First-principles data

| Formula | Symmetry | System | Method | Remark | Result |
|---|---|---|---|---|---|
| 2×2 Ga adatom structure of clean GaN(000-1) | - | reaction GeH4(g) → GeH3* + H* (dissociative adsorption; GeH3 goes to the Ga adatom and H to the N rest atom) at an adatom and the nearest rest atom (bare Ga and bare N), slab model with a 1.05 nm² lateral cell | rev-vdW-DF2//r2SCAN+rVV10 | not checked against measurements | adsorption energy before reaction (negative if bound) -0.41 eV; reaction energy from separated reactants to product -3.01 eV |
| alpha-quartz SiO2 | - | defect pair of an interstitial F atom and a N-for-O substitution, charge +1, spin 1/2, about C1 symmetry, nucleus: Si with 3 O at 1.58 Å and 1 N at 1.84 Å, 1.84 Å from the atom with the most spin | DD-PBE0 on HSE06 geometries | - | net spin within the atom's Voronoi cell -0.006 electrons |
| clean C54-TiSi2(001) | - | F atom (bonded to B) of intact adsorbed BF3, surface concentration Γ = 0.64 nm⁻² | r2SCAN ΔSCF on r2SCAN+rVV10 geometries | not checked against measurements; the thin slab distorts; the surface is metastable, as it has a lower form | F 1s BE shift (after adding the work function of the surface without adsorbates, reference: F attached to B in BF3 vapor) -4.88 eV; F 1s initial-state shift vs. B-bound F in BF3(g), adsorbate-free surface work function added -2.04 eV; final-state effect on the F 1s core-electron binding energy shift from F bonded to B in gaseous BF3, with energy scales aligned by adding the adsorbate-free surface's work function -2.84 eV |
| Nb2O5 in the amorphous state | - | one He atom, at one cell's limiting aperture, a ring window of 7 Nb and 7 O atoms, centered 1.98 Å from the closest atom of the undeformed glass, nearest contact He–O 2.12 Å | rev-vdW-DF2 on r2SCAN+rVV10 geometries | not checked against measurements; a learned potential made the glass | activation energy for permeation, from the gas phase to the top of the easiest path through the glass 0.79 eV; E_a for diffusion (highest transition state on the easiest route through the glass vs. the most stable site) 0.82 eV |
| O adsorbed on clean cubic TaN(100), coverage 15.6 nm⁻² | - | periodic surface cell, 0.77 nm² in area | r2SCAN+rVV10 | a rebuilt layer, which a real surface needn't reach; r2SCAN+rVV10's magnetism here may be an artefact; the slab may be too thin; the starting surface has a lower form | number of broken back bonds per cell 20 |
| gaseous TaI | - | name: tantalum monoiodide | binary-encounter-Bethe (BEB) theory on Hartree-Fock orbitals with an ωB97M-V threshold | not checked against measurements; Hartree-Fock's electronic state may differ from DFT's; a ground state's spin is unsure | maximum total electron ionization cross section σ_max 11.8 Å²; electron kinetic energy at the ionisation cross-section peak (E_peak) 52 eV |
| H-transfer step from adsorbed CH3C(CH)OH to the Pt(111) surface, CH3C(CH)OH* → CH2C(CH)OH* + H* | - | - | harmonic transition-state theory on RPBE//rev-vdW-DF2 | - | log10 of the forward rate constant in s⁻¹ at 200 °C 2.6; log10 of the forward rate constant in s⁻¹ at 300 °C 4.4; log10 of the forward rate constant in s⁻¹ at 400 °C 5.7; log10 of the reverse rate coefficient in s⁻¹ per surface site at 300 °C, for unit coverages of the reacting species 5.2 |
| dissociation of adsorbed MoOBr3 into adsorbed MoOBr2 and Br on C-precovered Mo(110) (8.9 C atoms per nm²) | - | slab area 1.12 × 10⁻¹⁴ cm² per cell | RPBE//rev-vdW-DF2 | the surface itself rearranges; the layer rearranges into a higher form than its reference, and a lower one may exist; an adsorbed state may be short-lived; the layer rearranges into a lower form than its reference; the layer has a lower arrangement that the search missed; may include a further rebuilding of the surface | reverse activation energy relative to the separately adsorbed products 1.58 eV |
| the reaction CH3CH(CH2)OH* → CH3C(CH2)OH* + H* on Co(0001) | - | - | harmonic transition-state theory on rev-vdW-DF2 | this method missed its lab check on barriers | log10 of the forward rate constant in s⁻¹ at 200 °C 11.9; log10 of the forward rate constant in s⁻¹ at 300 °C 12.0; log10 of the forward rate constant in s⁻¹ at 400 °C 12.1; log10 of the reverse rate coefficient in s⁻¹ per surface site at 300 °C, for unit coverages of the reacting species 7.3 |
| the gas-phase dissociation PH2(CF3)⁻ → PH2⁻ + CF3 | - | - | ωB97M-V//ωB97X-D3(BJ) | not checked against measurements; the ion is at best metastable | energy of dissociation at 0 K 1.29 eV |
| CNH2(a) → NH2(a) + C(a) on the tungsten (110) surface | - | - | rev-vdW-DF2 | not checked against measurements | reaction energy at infinite separation of the adsorbed species -0.84 eV |
| gaseous BiMe⁺ | - | doublet, cation of: methylbismuth | ωB97X-D3(BJ) | - | ZPE 0.928 eV; lowest harmonic vibrational wavenumber 499 cm⁻¹; highest ν_harm 3158 cm⁻¹ |
| BOC(CF3)(CHC(CF3)(O))* → hfac* + B* on the Cu(111) surface | - | hfac: hexafluoroacetylacetonate | RPBE//rev-vdW-DF2 | - | forward activation barrier from the adsorbed reactant 2.10 eV |
| Si-doped polar orthorhombic ZrO2 (Pca2₁) with Si on 6.25% of cation sites | - | ε_xx = ε_yy = -2% referred to the polar phase's (111) plane, this phase's own lowest-energy orientation, one SQS realization, Zr30Si2O64 | r2SCAN+rVV10 | not checked against measurements; the best-oriented polar phase is strongly distorted | shortest axis of the pseudocubic unit cell 5.016 angstrom; intermediate pseudocubic lattice constant 5.038 angstrom; longest edge of the pseudocubic cell 5.264 angstrom |
| shorted MIM capacitor with a wurtzite Al0.67Sc0.33N(0001) dielectric and Mo(110) electrodes | - | 8 cation planes thick, ordered alloy with zigzag chains of the rarer cation, bcc Mo strained to fit the film, abrupt single-domain model, with 1 N added for each outermost cation at its top interface, polarized away from the top interface | RPBE on r2SCAN+rVV10 geometries | the same calculation in HSE06 missed its lab check; an electrode reconstructed | electron barrier height for polarization directed away from the interface 1.92 eV; electron SBH at the interface on the head side of the polarization vector 1.15 eV; p-type Schottky barrier with polarisation pointing away from the interface 0.89 eV; hole barrier height for polarization directed toward the interface 1.66 eV |
| MnP-type NiSi | Pnma | In-for-Si substitution | RPBE | not checked against measurements | lowest eigenvalue of the elastic dipole tensor (positive for lattice expansion) 8.6 eV; P_2, elastic dipole tensor eigenvalue with P_1 ≤ P_2 ≤ P_3 (positive for expansion) 9.4 eV; largest principal value of the elastic dipole tensor (positive for lattice expansion) 11.4 eV |
| a-InGaZnO (In:Ga:Zn = 1:2:1) | - | O atom (bonded to 1 In and 2 Ga; 2.98 Å from the defect) at an O vacancy (charge +2; the missing O was bonded to 1 In and 2 Ga; nearest metals Ga at 2.1 Å, In at 2.4 Å, Ga at 2.5 Å, Ga at 3.2 Å and Ga at 3.4 Å) | r2SCAN | such values missed their lab check; a learned potential made the glass | ¹⁷O C_Q 5.75 MHz; EFG asymmetry parameter η 0.83 |
| Gd/F co-substituted polar orthorhombic ZrO2, Gd at 3.12% of the cation sublattice and F at 1.56% of the anion sublattice | - | stress-free, one SQS (Zr31GdO63F), homogeneous switching, polar layers become spacers and spacers become polar | r2SCAN+rVV10 | this method missed its lab check; real films switch at far lower fields | intrinsic coercive field from the maximum slope of the switching path, forward 10.1 MV/cm; ideal coercive field from the steepest point of the switching energy profile, backward 8.4 MV/cm |
| the gas-phase dissociative ionization e⁻ + WBr5 → WBr4 + Br⁺ + 2 e⁻ | - | - | B2GP-PLYP-D3(BJ)//ωB97X-D3(BJ) | not checked against measurements | thermochemical threshold at 0 K 13.95 eV |
| wurtzite AlN:Mg,Hf (25 cation% Mg, 25 cation% Hf, substituted only in every second basal plane) | - | variable-cell relaxation to zero stress, Al24Mg12Hf12N48 supercell | PBEsol | not checked against measurements | cell parameter a 3.300 angstrom; c-axis lattice parameter 5.134 angstrom |
| PH3 adsorbed on Ir(111), with a quarter layer of O in fcc hollows (2×2) | - | coverage 0.98 per nm², reacted: split into PH (on Ir and O), OH (with O from the surface, unbound) and H (on Ir), 2 P-H bonds opened | rev-vdW-DF2 | not checked against measurements; other products may be lower | reactive chemisorption energy, gas-phase reference (negative = exothermic) -3.23 eV |
| Na adatom on freestanding h-BN (monolayer) with a Stone-Wales bond-rotation defect | - | at the energy maximum along the penetration reaction coordinate | r2SCAN+rVV10 | the atom heals the defect | deformation energy of the sheet 3.17 eV |
| [AsO2(OH)2]⁻ = [AsO3(OH)]²⁻ + H⁺ (aqueous) | - | - | ωB97M-V/SMD//B3LYP-D4 with 12 explicit outer waters plus a DLPNO-CCSD(T) correction found without them | the same calculation in ωB97M-V/SMD missed its lab check; the method's mean absolute error on like measurements is 1.9 log units | negative base-10 logarithm of the acid dissociation constant at 25 °C 8.7 |
| a-InGaZnO (In:Ga:Zn = 2:1:1) | - | O atom (bonded to 1 In, 1 Ga and 1 Zn; 2.90 Å from the defect) at an O vacancy holding one H (charge +1; as H on metal; the missing O was bonded to 1 In and 2 Ga; nearest metals In at 1.9 Å, Ga at 2.4 Å, Ga at 2.7 Å, Zn at 3.2 Å and Zn at 3.3 Å) | r2SCAN | such values missed their lab check; a learned potential made the glass | ¹⁷O C_Q 4.64 MHz; EFG asymmetry parameter η 0.26 |